[PBEsol] hydroxylated α-cristobalite SiO₂(101) (single silanols, 4.9 OH/nm²), band of the Si-O stretch of OH bonded to Si (the lower in wavenumber of 2 such; one mode per cell) at the reacting site after the step O-H* + Mo(NtBu)2(NMe2)2 → O-Mo(NtBu)2(NMe2)* + HNMe2, 1.6 nm² per periodic cell (remark: such values missed their lab check in r2SCAN+rVV10; the product may have lower forms): harmonic wavenumber = 887 cm-1
[PBEsol] amorphous HfO2 with 6.7 OH per nm², band of the Hf-Cl stretch of Cl bonded to Hf (mixed with the antisymmetric Hf-O stretch of OH bonded to two Hf; Hf-O stretch of OH bonded to two Hf; 2 modes per cell) at the reacting site before the step O-H* + O-HfCl3* → (O)2HfCl2* + HCl (earlier: HfCl4 binds at O-H and loses Cl as HCl), 1.2 nm² cell (remark: such values missed their lab check in r2SCAN+rVV10; one small patch, and a learned potential made the glass; less sure, as it couples to atoms that were held): harmonic freq. (intensity-weighted avg.) = 367 cm-1
[rev-vdW-DF2] a-InGaZnO₄ with 6.9 surface OH sites per nm², band of the antisymmetric deformation of CH3 bonded to Sn (4 modes per cell) at the reacting site after the step O-SnMe3* + H2O → O-SnMe2(OH)* + CH4 (earlier: SnMe4 binds at O-H and loses Me as CH4), 1.2 nm² per periodic cell (remark: such values missed their lab check in r2SCAN+rVV10; one small patch, and a learned potential made the glass; the product may have lower forms): harmonic freq. (intensity-weighted avg.) = 1400 cm-1
[r2SCAN+rVV10] otherwise hydrogen-terminated Si(110) surface, band of the Si-H stretch of SiH bonded to three Si (2 modes per cell) beside the reacting site before the step SiH3Cl(g) → SiH3* + Cl* (at two bonded surface atoms (bare Si and bare Si)), 1.3 nm² per periodic cell: harmonic freq. (intensity-weighted avg.) = 2145 cm-1, 0→1 transition wavenumber (Morse oscillator estimate) = 2064 cm-1, harmonic band position after H → D exchange = 1542 cm-1
[r2SCAN] wurtzite gallium nitride (space group #186), complex of Li on the Ga site and Si on the Ga site, charge 0, Cs symmetry, local vibrational mode: the 4th highest of 11, mainly a stretch of N-Si (remark: may lie within the host's longitudinal optical band): harmonic wavenumber = 756 cm-1, harmonic LVM frequency ω with ³⁰Si instead of ²⁸Si as the defect Si atom = 752 cm-1
[PBEsol] hydroxylated α-Al2O3(0001), with 15.3 bridging OH per nm², band of the skeletal bend at C bonded to O and Ru (mixed with the skeletal bend at Ru bonded to six C and O; the highest in wavenumber of 3 such; one mode per cell) at the reacting site after the step Ru(dmbd)(CO)3 → Ru(dmbd)(CO)2* + CO (dmbd = 2,3-dimethylbutadiene), 1.4 nm² cell (remark: such values missed their lab check in r2SCAN+rVV10; the product may have lower forms): harmonic wavenumber = 591 cm-1